Calculated properties

At the ωB97M-V//ωB97X-D3(BJ) level, the gas-phase electron-impact dissociative ionization AlBr3 + e⁻ → Br⁺ + AlBr2 + 2e⁻ (remark: not checked against measurements) shows a minimum energy thermochemically required for the reaction at 0 K of 15.88 eV. At the B2GP-PLYP-D3(BJ)//ωB97X-D3(BJ) level, gaseous SiH2I (name: iodosilyl radical) (remark: not checked against measurements) shows an ionization energy without geometry relaxation of 8.35 eV, an EA_vert of 1.29 eV, an adiabatic electron affinity E_ea of 2.06 eV and a first VDE of the corresponding monoanion of 2.64 eV. According to HISS, a H–C defect pair (H_i–C_O) in quartz (SiO2) (P3221) (net magnetization 1 μB (q = 0), 0 μB (q = -1)) (remark: such barriers missed their lab check, and real ones can be far lower) has a classical electron-capture energy barrier from the crossing of the configuration-coordinate curves, initial charge 0 of 0.71 eV and a Marcus barrier for electron capture in charge state 0 of 0.65 eV. At the r2SCAN+rVV10 level, a surface Ge atom (bonded to 3 Ge, and to Hf of the adsorbate; 0.2 Å below the adsorbate-free surface's top heavy atom; one of 2 alike) beside the adsorbed product of the step Hf(NEtMe)4 → Hf(NEtMe)3* + NEtMe* on Ge(100)-p(2×2) (clean, buckled dimers) (adsorption density 0.78 nm⁻²) (remark: the product may have lower forms) shows a minimum bond distance r_min(Ge–Ge) of 2.48 angstrom, a d_max(Ge–Ge) of 2.55 angstrom and a surface–adsorbate Ge–Hf bond length of 2.88 angstrom. At the HISS level, F_O in amorphous In-Ga-Zn-O (In:Ga:Zn = 1:2:1) (site average) (remark: a learned potential made the glass; not checked against measurements; some of its traps are shallow in r2SCAN, and may ionise in a larger cell) shows a (1+/1−) transition level below the conduction band of -0.27 eV. At the rev-vdW-DF2//r2SCAN+rVV10 level, the reaction Si-H* + Hf(NEtMe)4 → Si-NEtMe* + HfH(NEtMe)3 (ligand's swap with surface hydrogen) on Si(100)-(2×1), with one H on each dimer atom (1.18 nm² cell) (remark: not checked against measurements; crowded by its periodic images) shows an E_a (relative to the adsorbed state) of 0.92 eV, an energy of the transition state above the separated reactants of 0.11 eV and a reverse reaction barrier relative to the adsorbed product state of 0.48 eV. At the r2SCAN-D4//ωB97X-D3(BJ) level, gaseous MoBr2(CO) (name: dibromo(carbonyl)molybdenum) (remark: not checked against measurements) shows an ionization energy without geometry relaxation of 8.29 eV, a first adiabatic ionization energy of 7.99 eV, an EA_vert of 2.22 eV, an adiabatic electron affinity E_ea of 2.58 eV and a first VDE of the corresponding monoanion of 2.75 eV. At the DFT-LDA level, TiO2:Al,P (rutile, 1 Al_Ti + 1 P_Ti in 8 f.u.) (lowest-energy arrangement identified, zero stress, space group P1, ideal rutile cell setting with a ≤ b) (remark: not checked against measurements) shows a cell parameter a of 4.519 angstrom, a cell length b of 4.571 angstrom, a c lattice parameter of 2.903 angstrom, a V/Z of 29.96 Å^3 and a largest departure of a unit-cell angle from 90° of 1.6 degrees. According to r2SCAN+rVV10, the hydroxylated (-111) surface of monoclinic HfO2 with terminal and bridging OH coverages of 2.3 and 2.3 nm⁻², respectively (1.31 nm² surface unit cell) has a highest occupied level of the slab relative to vacuum of -7.01 eV and a LUMO energy of the slab relative to the vacuum level of -2.15 eV. According to rev-vdW-DF2, the band of the bend of OH bonded to two Al and Hf (mixed with the rock of CH3 bonded to O; the highest in wavenumber of 3 such; one mode per cell) at the reacting site after the step O-H* + Hf(MeCp)2Me(OMe) → O-Hf(MeCp)2(OMe)* + CH4 on α-Al2O3(0001) (hydroxylated, bridging OH: 15.3 nm⁻²) (1.4 nm² supercell) (remark: such values missed their lab check in r2SCAN+rVV10; the product may have lower forms) has a harm. freq. of 1130 cm⁻¹. According to r2SCAN on HSE06 geometries, Si-site B in zircon-type HfSiO4 (charge +1, spin 1, about C2v symmetry, nucleus: Hf with 8 O at 2.07 to 2.46 Å, 2.46 Å from the atom with the most spin) (remark: a lower, rearranged state exists; the isotropic part lacks core polarization) has an isotropic component of the ¹⁷⁷Hf hyperfine tensor of -8.46 MHz and a dipolar ¹⁷⁷Hf hyperfine coupling constant T (A∥ = a_iso + 2T) of -0.32 MHz. According to DFT (r2SCAN), w-Al0.75Sc0.25N with 8.33% As on the anion sublattice (fully relaxed Al36Sc12N44As4 supercell, one special quasi-random structure) (remark: the same calculation in r2SCAN+rVV10 missed its lab check) has a kt² of 12.5 %. According to TASK on r2SCAN+rVV10 geometries, (0001)-oriented wurtzite Al0.75Y0.25N between short-circuited niobium-terminated NbN(111) electrodes (thickness = 8 cation planes, lower-concentration cation in ordered zigzag chains, misfit strain applied to the rock-salt NbN electrodes, abrupt interfaces and a single domain assumed) (remark: the same calculation in HSE06 missed its lab check; the electrode is strained by up to 7.4%; an electrode reconstructed) has an electron barrier height for polarization directed away from the interface of 1.53 eV, a φ_Bn at the interface where P points from the film into the electrode of 1.84 eV, a hole barrier height for polarization directed away from the interface of 2.77 eV and a hole barrier Φ_h at the interface with positive bound polarization charge of 2.46 eV. At the r2SCAN molecular dynamics level, one impact of a neutral 5 eV H atom on two-dimensional MoS2 monolayer (normal incidence, impact parameters 1.44 and 1.89 Å to two top-layer S atoms, slab at 0 K, depth measured from the topmost host atom, positive inward) (remark: one trajectory, not a mean) shows a slab KE at t = 12.7 fs of 0.04 eV, a slab KE at t = 16.8 fs of 0.07 eV, a slab KE at t = 21.1 fs of 0.07 eV, a slab KE at t = 27.1 fs of 0.06 eV, a slab KE at t = 31.2 fs of 0.04 eV and a slab KE at t = 73.4 fs of 0.04 eV. According to self-consistent HSE06 on r2SCAN+rVV10 geometries, a shorted capacitor of wurtzite GaN (0001) between N-ended TaN(111) electrodes (8 cation planes thick, rock-salt TaN strained to fit the film, abrupt single-domain model) (remark: the same calculation in HSE06 missed its lab check; an electrode reconstructed; in GaN, electron barriers came out too high and hole barriers too low; a hybrid is unreliable in the metal) has an electron barrier height for polarization directed away from the interface of 1.77 eV, a φ_Bn at the interface where P points from the film into the electrode of 1.27 eV, a hole barrier height for polarization directed away from the interface of 1.50 eV and a hole barrier Φ_h at the interface with positive bound polarization charge of 1.99 eV. According to HSE06 (partly with r2SCAN force constants) + T-matrix and Boltzmann transport, O-site N in GaInZnO4 (R3m) (ordered cell, site: O, coordination: 3 Ga + 1 Zn, charge: 0, unpaired electrons: 1, defect conc.: 1E+20 cm-3) (remark: the same calculation in r2SCAN missed its lab check; leaves out scattering by the defect's spin or reorientation; the real, disordered material conducts heat much less well) has an average mass-only phonon-defect scattering rate at 0.5 THz of 4.3e-06 ns⁻¹, an average mass-only phonon-defect scattering rate at 1 THz of 6.5e-05 ns⁻¹, an average mass-only phonon-defect scattering rate at 1.5 THz of 0.00032 ns⁻¹, an average mass-only phonon-defect scattering rate at 2 THz of 0.00086 ns⁻¹, an average mass-only phonon-defect scattering rate at 3 THz of 0.0046 ns⁻¹ and an average mass-only phonon-defect scattering rate at 4 THz of 0.0095 ns⁻¹. At the LAK on r2SCAN geometries level, β-Ga2O3:Ge (C2/m) with [Ge] = 1.6×10²¹ cm⁻³ (4.17% of the Ga sites) (ordered array of neutral impurities, 4 nearest-neighbor O, pure host's r2SCAN lattice, local symmetry C_s, spin-orbit coupling neglected) (remark: the same calculation in HSE06 missed its lab check; another form is close in energy, and other methods may prefer it) shows a rigid-band electron optical mass along [100] of the dopant-free host at the same carrier concentration of 0.498 m_0, an optical (conductivity) effective mass of electrons in the b direction (undoped host, RBA, same carrier density) of 0.478 m_0 and a rigid-band optical effective mass of the undoped host along c* at the same electron density of 0.475 m_0. According to rev-vdW-DF2, the band of the Mo-F stretch of F bonded to Mo and Ru (mixed with the skeletal bend at Ru bonded to F, Mo and 9 Ru; one mode per cell) at the reacting site after the step MoF6 → MoF5* + F* on clean Ru(0001) surface (1.0 nm² supercell) (remark: not checked against measurements; the product may have lower forms) has an I_IR per cell (E ⊥ surface) of 7.5 km/mol. According to harmonic transition-state theory on rev-vdW-DF2, the elementary step CH3CCH* → CH3CC* + H* on the N-terminated (10-11) surface of ε-phase TaN (remark: this method missed its lab check on barriers) has a log10 of the forward rate coefficient in s⁻¹ at 200 °C of 0.9, a log10 of the forward rate coefficient in s⁻¹ at 300 °C of 3.2, a log10 of the forward rate coefficient in s⁻¹ at 400 °C of 4.8, a base-10 logarithm of the per-site reverse rate constant in s⁻¹ at 300 °C and unit coverages of 2.4 and a log10 γ at 300 °C, γ = reaction probability per gas-surface collision of 0.0. At the a collision-limit estimate on r2SCAN-D4//PBE0-D3(BJ) level, the gas-phase reaction GaF3(OH2) → GaF3 + H2O (remark: not checked against measurements) shows a common logarithm of an upper bound on the high-pressure-limit rate constant in s⁻¹ at 200 °C of 4.8, a common logarithm of an upper bound on the high-pressure-limit rate constant in s⁻¹ at 300 °C of 6.8 and a common logarithm of an upper bound on the high-pressure-limit rate constant in s⁻¹ at 400 °C of 8.1. At the transition-state theory on HSE06-D3(BJ)//r2SCAN+rVV10 level, the reaction O-H* + Hf(OiPr)4 → O-Hf(OiPr)3* + iPrOH (Hf(OiPr)4 = tetraisopropoxohafnium) on amorphous TiO2 with 4.1 OH per nm² (1.46 nm² cell, gas at 10 Pa) (remark: r2SCAN+rVV10 missed its lab check on sticking probabilities; no saddle was found; one patch of a glass that a learned potential made; the path is probably at a poor site) shows a log10 of the reactive uptake coefficient at 250 °C of 0.0. According to LC-ωPBE-D3(BJ)/SMD//B3LYP-D4 with no outer waters, the aqueous conversion of [FeCl4]⁻ (tetrahedral, sextet) to [FeCl4(H2O)]⁻ (trigonal bipyramidal, sextet) (water in the balanced reaction taken as liquid) (remark: not checked against measurements) has a change in standard Gibbs free energy at 25 °C of 31.6 kJ/mol. According to transition-state theory on optB88-vdW//r2SCAN+rVV10 (no better than guessing on published processes), the initial uptake of tetrakis(dimethylamido)hafnium after the inhibitor benzaldehyde (100 Pa; a layer with a one-molecule gap in each cell wherever it stays) on clean W(110) vs. amorphous HfO2 with 6.7 OH/nm² (p_precursor = 10 Pa) (remark: r2SCAN+rVV10 missed its lab check on sticking probabilities; first steps on ideal surfaces, not a film's selectivity; one patch of a glass that a learned potential made; this approach missed its lab check on selectivity; uptake on W(110) may be too high) has a log10 of the uptake rate ratio of W(110) to HfO2 at 150 °C of 0.0, a log10 of the uptake rate ratio of W(110) to HfO2 at 250 °C of 0.0 and a log10 of the uptake rate ratio of W(110) to HfO2 at 350 °C of -0.8. At the hybrid DFT (HSE06) level, a C dangling bond (backed by three Si, a C adatom over a second-layer C) with added H near the interface of SiO2 on the polar faces of 4H-SiC (model 2) (0.4 Å into the amorphous SiO2 from interface 1, the Si face, (0001), of 4H-SiC against SiO2) (remark: one site in one model; shallow levels aren't counted; a lower structure may be missing; the defect moves or rebonds away from this site) shows an equilibrium defect charge at E_F − E_V = 0, referenced to the 4H-SiC valence band of 2 e and an equilibrium charge state at E_F = E_C in 4H-SiC of 0.00 e. At the rev-vdW-DF2 level, the reaction Mo(CH2CHCH2)Cp(CO)2(g) → Mo(s) + CH2CCH2(g) + 5/2 C2H2(g) + 2 CO(g) + 1/2 H2(g) (remark: this method missed its lab check, putting depositions too far uphill) shows an E_elec(products) − E_elec(reactants) of 8.97 eV, a Δ_rG at 200 °C, p_i = 1 bar for every gas of 4.63 eV, a Δ_rG at 300 °C, p_i = 1 bar for every gas of 3.83 eV and a Δ_rG at 400 °C, p_i = 1 bar for every gas of 3.04 eV. According to vdW-DF2, trisilylamine adsorbed on bare TiN(100) (coverage 0.86 per nm², reacted: its N on 1 Ti, 2 of its Si on 1 N, 4 of its H on 1 Ti, rearranged, and in the adsorbate 1 Si-H bond opened and 1 Si-H bond formed) (remark: the same calculation in r2SCAN+rVV10 missed its lab check; other products may be lower) has an adsorption energy of the reacted state relative to the gas-phase molecule (negative if exothermic) of -0.87 eV. According to r2SCAN+rVV10, a stack of two antiparallel SnS2 monolayers slipping from the AbC AcB to the AbC BaC stacking sequence (site letters run upward through the stack, cations lowercase and anions uppercase) (remark: not checked against measurements) has an E_DW (shear wall, FK model) of 0.736 eV/nm, a tensile domain-wall energy per unit length in the FK model of 1.197 eV/nm and a width of a tensile stacking boundary according to the Frenkel-Kontorova model of 6.32 nm. At the DFT-LDA level, rutile TiO2 with 2 Sb for Ti and 2 N for O in 8 formula units (lowest arrangement found, stress-free, space group Imm2, the ideal rutile cell's axes a ≤ b, single domain at 0 K and fixed strain) (remark: the same calculation in r2SCAN+rVV10 missed its lab check; functionals disagree on whether it's polar; the cell is polar, so this may be a frozen ferroelectric's response; undoped rutile TiO2 comes out much too soft) shows a lowest principal static k-value of 58.1, an intermediate principal static dielectric constant of 85.8 and a largest principal static dielectric constant of 313. At the PBE0-D3(BJ)/SMD//B3LYP-D4 with no outer waters level, the aqueous conversion of [TaOF3(OH)(H2O)]⁻ (distorted octahedral, singlet) to [TaOF3(OH)]⁻ (square pyramidal, singlet) (balanced by liquid water) (remark: not checked against measurements) shows a change in standard Gibbs free energy at 25 °C of 7.3 kJ/mol. According to DD-PBE0 on HSE06 geometries, interstitial H next to interstitial H in monoclinic ZrO2 (P21/c) (charge +1, spin 1/2, about C1 symmetry, nucleus: Zr with 7 O at 2.05 to 2.29 Å, 3.32 Å from the atom with the most spin) (remark: hardly checked against measurements for such a metal; this charge is never the stable one; much of the isotropic part may be the PAW potential's error; the isotropic part is numerically unsure by about 3 MHz; the orbital term is left out, and may be large; the isotropic part lacks core polarization) has a ⁹¹Zr isotropic hyperfine coupling constant of 9.23 MHz. According to DFT (r2SCAN), Al_Pt–V_Pt defect complex in Al3Pt2 (P-3m1) (remark: not checked against measurements) has a binding energy E_b (positive if bound) for Pt vacancy and Al on Pt's site of 0.16 eV. According to r2SCAN with HSE06 band edges, Zr-site Ir in ZrSiO4 (I41/amd) (remark: a further charge may be stable) has a highest stable charge state of 2 e and a lowest stable charge state of -3 e.